Simulation summary

At the transition-state theory on r²SCAN+rVV10 with PBEsol's prefactor level, a single Ru adatom at a square-microfacet (A-type) step on Ru(0001) with W occupying every third site along its edge (remark: this method missed its lab check on barriers; the slab's magnetism may be an artefact; the added element's arrangement is assumed) shows a k_terrace per path for hopping (T = 25 °C) of 7000 s⁻¹, a k_terrace per path for hopping (T = 100 °C) of 390000 s⁻¹, a k_terrace per path for hopping (T = 250 °C) of 3.8e+07 s⁻¹ and a k_terrace per path for hopping (T = 400 °C) of 4.8e+08 s⁻¹.